Computed values

Crystal, Space group, System, Method, Result, lab value
MgSnAs2, I-42d, on the lattice of MgGeAs2, DFT (r2SCAN), shear modulus (Hill average) 21.41 GPa; Young's modulus (Hill average) 59.24 GPa; elastic constant C11 109.0 GPa; elastic constant C12 73.96 GPa; elastic constant C13 78.36 GPa, -
In2AlSb3, I-4m2, -, DFT (r2SCAN), shear modulus (Hill average) 25.30 GPa; Young's modulus (Hill average) 64.82 GPa; elastic constant C11 88.39 GPa; elastic constant C12 22.22 GPa; elastic constant C13 37.64 GPa, -
Rb2Cs2PI, R-3m, -, PET-MAD-S 1.6 (machine-learned potential), shear modulus (Hill average) 3.07 GPa; Young's modulus (Hill average) 8.18 GPa; elastic constant C11 13.38 GPa; elastic constant C12 7.73 GPa; elastic constant C13 5.72 GPa; elastic constant C33 9.80 GPa, -
cubic ReO3, Pm-3m, -, PET-OMAD-S (machine-learned potential), shear modulus (Hill average) 132.9 GPa; Young's modulus (Hill average) 338.0 GPa; elastic constant C11 642.0 GPa; elastic constant C12 48.90 GPa; elastic constant C44 72.36 GPa; Poisson's ratio (Hill average) 0.272, "shear modulus 110.4 GPa (cubic, 300 K, Hill average from single-crystal elastic constants, ultrasonic pulse), C11 570 GPa (ReO3 type, single crystal, 303 K, free vibration resonance), C12 7 GPa (ReO3 type, single crystal, 303 K, free vibration resonance), C44 68 GPa (ReO3 type, single crystal, 303 K, free vibration resonance), Poisson's ratio 0.212 (cubic, 300 K, Hill average from single-crystal elastic constants, ultrasonic pulse)"
CdZn3O4, Amm2, -, DFT-PBEsol, shear modulus (Hill average) 26.66 GPa; Young's modulus (Hill average) 74.41 GPa; Poisson's ratio (Hill average) 0.396; longitudinal speed of sound in a polycrystal 5.182 km/s; transverse speed of sound in a polycrystal 2.154 km/s, -
Pt2Hg3Sn, R3m, -, PET-MAD-S 1.6 (machine-learned potential), shear modulus (Hill average) 10.11 GPa; Young's modulus (Hill average) 29.24 GPa; elastic constant C11 107.4 GPa; elastic constant C12 89.43 GPa; elastic constant C13 82.51 GPa; elastic constant C33 100.7 GPa, -
hcp Ni, P63/mmc, -, ADP (force field), shear modulus (Hill average) 69.75 GPa; Young's modulus (Hill average) 182.5 GPa; energy relative to the fcc structure 22.13 meV/atom; Poisson's ratio (Hill average) 0.308; longitudinal speed of sound in a polycrystal 5.314 km/s; transverse speed of sound in a polycrystal 2.799 km/s, "Ni (Fm-3m): Young's modulus 214 GPa (293 K), Poisson's ratio 0.312 (polycrystal, 293 K, soft), longitudinal speed of sound 5.63 km/s (293 K, isotropic solid), transverse speed of sound 2.96 km/s (293 K, isotropic solid); Ni (fcc, Fm-3m): shear modulus 76 GPa"
cubic GeS, Fm-3m, -, SevenNet-0 (machine-learned potential), shear modulus (Hill average) 26.77 GPa; Young's modulus (Hill average) 69.11 GPa; elastic constant C11 167.6 GPa; elastic constant C12 -1.14 GPa; elastic constant C44 9.19 GPa; Poisson's ratio (Hill average) 0.291, -
YSc2GaN4, P4/mmm, -, DFT (LDA), shear modulus (Hill average) 134.7 GPa; Young's modulus (Hill average) 330.4 GPa; elastic constant C11 372.7 GPa; elastic constant C12 79.11 GPa; elastic constant C13 128.2 GPa; elastic constant C33 404.2 GPa, -
Ca2HfSnO6, C2/m, -, DFT (LDA), shear modulus (Hill average) 89.85 GPa; Young's modulus (Hill average) 231.2 GPa; Poisson's ratio (Hill average) 0.286; longitudinal speed of sound in a polycrystal 6.842 km/s; transverse speed of sound in a polycrystal 3.742 km/s, -
Fe2Pd, P-6m2, -, SevenNet-l3i5 (machine-learned potential), shear modulus (Hill average) 49.20 GPa; Young's modulus (Hill average) 135.0 GPa; elastic constant C11 208.7 GPa; elastic constant C12 119.1 GPa; elastic constant C13 167.5 GPa; elastic constant C33 362.6 GPa, -
MnSe, P6_3/mmc, -, DFT-PBEsol, shear modulus (Hill average) 34.17 GPa; Young's modulus (Hill average) 84.71 GPa; largest spin moment on one atom 3.731 μB; Poisson's ratio (Hill average) 0.239; longitudinal speed of sound in a polycrystal 3.982 km/s; transverse speed of sound in a polycrystal 2.330 km/s, -
AuIn2Sb2, P-1, -, PET-OMAD-S (machine-learned potential), shear modulus (Hill average) 10.88 GPa; Young's modulus (Hill average) 30.68 GPa; Poisson's ratio (Hill average) 0.410; longitudinal speed of sound in a polycrystal 2.808 km/s; transverse speed of sound in a polycrystal 1.097 km/s; elastic Debye temperature 127.2 K, -
NbMo3, P-1, -, SevenNet-0 (machine-learned potential), shear modulus (Hill average) 39.47 GPa; Young's modulus (Hill average) 112.2 GPa; highest zone-centre vibration of the computed cell 207.1 cm⁻¹; energy relative to the P2/m order -2.218 meV/atom; Poisson's ratio (Hill average) 0.421; longitudinal speed of sound in a polycrystal 5.490 km/s, -
TaWB4, P-6m2, -, PET-OMat-S (machine-learned potential), shear modulus (Hill average) 207.2 GPa; Young's modulus (Hill average) 503.6 GPa; elastic constant C11 542.2 GPa; elastic constant C12 115.9 GPa; elastic constant C13 194.7 GPa; elastic constant C33 570.2 GPa, -
SrZrN2, R-3m, -, PET-OMat-S (machine-learned potential), shear modulus (Hill average) 102.8 GPa; Young's modulus (Hill average) 249.5 GPa; elastic constant C11 293.8 GPa; elastic constant C12 80.57 GPa; elastic constant C13 62.96 GPa; elastic constant C33 306.1 GPa, -